{"compound": "orthorhombic BaAg4Ga2", "space_group": "Cmmm", "method": "r2SCAN meta-GGA", "Ba 5p electron count per atom (filled states)": 6.0, "barycentre of the filled part of the Ba 5p band referenced to the Fermi energy [eV]": -13.59, "Ag 4d electron count per atom (filled states)": 9.8, "barycentre of the filled part of the Ag 4d band referenced to the Fermi energy [eV]": -4.89, "Ga 4s electron count per atom (filled states)": 1.4, "barycentre of the filled part of the Ga 4s band referenced to the Fermi energy [eV]": -6.34}
{"compound": "hexagonal HgTiI3", "space_group": "P-6c2", "method": "r²SCAN+U+rVV10", "net magnetic moment μ [μB/atom]": 0.00}
{"compound": "rhombohedral ScZrNi2Sn2", "space_group": "R3m", "method": "r2SCAN meta-GGA", "imaginary part of the interband dielectric function at 3 eV": 22, "imaginary part of the interband dielectric function at 5 eV": 13}
{"compound": "SrPt2InSb", "space_group": "P21/m", "method": "r2SCAN meta-GGA", "CIE L*": 80, "a* value": -3, "CIELAB b* (+ yellow, − blue)": 15, "CIELAB chroma C*": 16}
{"compound": "orthorhombic Y3Ru3Zn8", "space_group": "Immm", "method": "r2SCAN meta-GGA", "ε′(633 nm)": -8.7, "imaginary part of the dielectric function at 633 nm": 21}
{"compound": "monoclinic K2SnBr6", "method": "r²SCAN + SOC", "valence-band spin splitting [meV]": 0.00, "spin-splitting coefficient αVB [eV Å]": 0.00, "spin-orbit-induced spin splitting in the conduction band [meV]": 0.00, "conduction-band spin-splitting constant α [eV Å]": 0.00}
{"compound": "Mg3Pt2Au", "space_group": "P4/mmm", "method": "r2SCAN meta-GGA", "CIE L*": 87, "a* value": 2, "CIELAB b* (+ yellow, − blue)": 2, "CIELAB chroma C*": 3}
{"compound": "monoclinic CuGa2Se3Cl", "space_group": "Cm", "method": "r²SCAN+rVV10", "Cu 3d electron count per atom (filled states)": 9.8, "occupied Cu 3d band center relative to the valence band maximum [eV]": -1.73, "Ga 4s electron count per atom (filled states)": 1.0, "occupied Ga 4s band center relative to the valence band maximum [eV]": -8.10, "Ga 4p electron count per atom (filled states)": 1.6, "Se 4p electron count per atom (filled states)": 4.5}
{"compound": "cubic La3CoSb", "space_group": "Pm-3m", "method": "r²SCAN+rVV10", "mean Bader basin volume V_Bader of La [Å^3]": 25.6, "mean Bader basin volume V_Bader of Co [Å^3]": 18.8, "mean Bader basin volume V_Bader of Sb [Å^3]": 48.2}
{"compound": "monoclinic Rb2Cu3CrF12", "space_group": "C2/m", "method": "HSE06 hybrid DFT", "calculated band-gap energy [eV]": 0.00}
{"compound": "LaY3N4", "space_group": "P2/c", "method": "r2SCAN meta-GGA", "electron DOS effective mass [m_e]": 0.39, "effective density of states in the conduction band at 300 K [per cm³]": 6.1e+18, "gap to the next-higher conduction band [eV]": 0.00, "effective mass (holes) [m_e]": 0.63, "density of states effective mass of holes [m_e]": 1.8, "Nv at 300 K [per cm³]": 5.9e+19}
{"compound": "orthorhombic TaWO4", "space_group": "Cmmm", "method": "r²SCAN+U", "mean atoms-in-molecules (AIM) charge on Ta [e]": 3.02, "mean atoms-in-molecules (AIM) charge on W [e]": 2.13, "mean atoms-in-molecules (AIM) charge on O [e]": -1.29}
{"compound": "FeNi2Rh9", "space_group": "P4/mmm", "method": "r2SCAN meta-GGA", "Fe 3d PDOS at EF (states/eV/Fe atom)": 0.36, "Ni 3d PDOS at EF (states/eV/Ni atom)": 0.88, "Rh 4d PDOS at EF (states/eV/Rh atom)": 0.92}
{"compound": "orthorhombic Ba3Nb2O7", "space_group": "Cmmm", "method": "r²SCAN+rVV10", "R at λ = 450 nm [%]": 7, "R at λ = 550 nm [%]": 2, "R at λ = 633 nm [%]": 26, "R at λ = 650 nm [%]": 35}
{"compound": "monoclinic Bi2Pd(SeO3)4", "space_group": "P21/c", "method": "r2SCAN meta-GGA", "electron DOS effective mass [m_e]": 6.9, "effective density of states in the conduction band at 300 K [per cm³]": 4.6e+20, "gap to the next-higher conduction band [eV]": 0.08, "effective mass (holes) [m_e]": 13, "density of states effective mass of holes [m_e]": 13, "Nv at 300 K [per cm³]": 1.2e+21}
{"compound": "Ca2RhBi2", "space_group": "C2/m", "method": "r²SCAN+rVV10", "ρλ along the worst axis [×10⁻¹⁶ Ω m²]": 33.2}